Al2O3, (0001) film, about 13 Å thick, with Ga for the outermost Al | LDA | IP: 6.64 eV
AlGa<sub>2</sub>P<sub>3</sub> [P3m1], (11-20) face, 3.9 Å film | GGA-PBEsol | IP: 5.73 eV
CdI<sub>2</sub>, S<sub>I</sub> defect in a sheet, under +1% of biaxial strain in its plane, 4.17% S | GGA-PBEsol | IP: 6.32 eV
δ-GaSe [P63mc], sheet, 1 layer | rev-vdW-DF2 | IP: 6.02 eV; vs lab value: GaSe (phase not stated): ionisation energy 5.4 eV
Cd<sub>2</sub>MgS<sub>2</sub>Se [P3m1], (11-20) face, 8.4 Å film | HSE06@PBE | IP: 6.78 eV
ordered Rb<sub>0.5</sub>Na<sub>0.5</sub>LiO [Pmn2<sub>1</sub>], (100) face, 5.2 Å film | GGA-PBE | IP: 2.70 eV
SrBaNF [R3m], (11-20) face, 3.8 Å film | HSE06@PBE | IP: 2.65 eV
HfCdO<sub>3</sub> [R3c], (11-20) face, 5.5 Å film | GGA-PBE | IP: 5.94 eV